## NbRhIrIn [I-4m2]
DFT-r2SCAN results
resistivity times mean free path along worst axis: 47.8 ×10⁻¹⁶ Ω m²

## Cu3Mo2O9 [Pnma]
DFT-r2SCAN results
log moment slope with log volume: 0.15
hydrostatic bulk modulus: 46.7 GPa

## Ba2B6O9(OH)4 [P21]
DFT-r2SCAN results
bulk over shear modulus: 1.58
longitudinal sound speed: 5.78 km/s
transverse sound speed: 3.39 km/s
mean sound speed: 3.76 km/s
Debye temperature: 520 K
minimum lattice thermal conductivity: 1.5 W/(m K)

## AuGaAl [P42/mmc]
DFT-r2SCAN results
mean Bader basin volume (Au): 31.0 Å³
mean Bader basin volume (Ga): 15.6 Å³
mean Bader basin volume (Al): 8.3 Å³